Calculated properties

Task: estimate the r2SCAN result for Sn2Ge5Si (R3m).
Answer: lattice constant a 4.153 angstrom and c 40.84 angstrom

Q: What does PBEsol give for a Cu-for-Ni substitution (site 1 of 4) in tetragonal Fe2Ni9Pt (P4/mmm, No. 123) (x_Cu = 11.1%)?
A: The lattice constant a is 3.538 angstrom, the c is 10.59 angstrom, the doped-site bond distance d_avg, averaged over the 12 nearest neighbours is 2.497 angstrom and the relative variation of the volume per atom is 0.770 %.

Q: What does PBEsol give for N substituting for O in TiO2 (P6222) (16.7% N)?
A: The lattice constant a is 5.725 angstrom, the c is 6.362 angstrom, the doped-site bond distance d_avg, averaged over the 2 nearest neighbours is 1.877 angstrom and the relative variation of the volume per atom is 2.407 %.

Q: What does PBE+D3(BJ) give for MoWS4 (C2/m)?
A: The lattice constant a is 24.83 angstrom, the length of lattice vector b is 3.153 angstrom, the c is 5.461 angstrom, the density is 6.498 g/cm³, the average nearest-neighbor distance is 2.402 angstrom and the lattice parameter β (conventional cell) is 102.7 deg.